{"compound": "Cu6Zn", "space_group": "R-3", "method": "r2SCAN", "volume [Å³/atom]": 11.8}
{"compound": "tetragonal Co2FeSi", "space_group": "P4/mmm, tetragonal", "method": "r2SCAN", "volume [Å³/atom]": 11.0}
{"compound": "orthorhombic ZnGa4", "space_group": "Fmmm, orthorhombic", "method": "r2SCAN", "bare conduction-electron plasma energy E_p [eV]": 11.94, "smallest principal Drude plasma energy ħω_p [eV]": 10.99, "lowest plasmon energy [eV]": 13.52, "LSPR quality factor −ε′/ε″ (λ = 633 nm)": 3.3, "solar absorptance at zero transmittance [%]": 7, "luminous transmittance T_lum for a 10 nm thin film [%]": 11}
{"compound": "tetragonal Y2NiSb4", "space_group": "P-4m2, tetragonal", "method": "r2SCAN+rVV10", "volume [Å³/atom]": 24.6}
{"compound": "orthorhombic RhAsS", "space_group": "Pmn21, orthorhombic", "method": "r2SCAN", "As–S nearest-neighbor distance [Å]": 2.31, "Rh–S nearest-neighbor distance [Å]": 2.39}
{"compound": "orthorhombic Sc2Ni2Ge", "space_group": "Immm, orthorhombic", "method": "r2SCAN", "formation energy from the elements [eV/atom]": -0.66}
{"compound": "KPdHfF7", "space_group": "Pnna", "method": "r2SCAN shifted to the HSE06 gap", "n_a(589 nm)": 1.62, "n (E ∥ b, λ = 589 nm)": 1.55, "refractive index for 589 nm light polarised parallel to the c-axis": 1.56}
{"compound": "monoclinic Na2CeHfSe4", "space_group": "P2/m, monoclinic", "method": "HSE06", "calculated band gap E_g [eV]": 0.00}